DFT results

1. the gas-phase protolysis BBr3 + CH3SH → BBr2SCH3 + HBr: ωB97X-D3(BJ) B-S distance (new bond in the first product) 1.77 Å, B-S Mayer bond order (new bond in the first product) 1.46, Hirshfeld charge on the B in the first product 0.06 e, H-Br distance (new bond in the second product) 1.42 Å, H-Br Mayer bond order (new bond in the second product) 0.99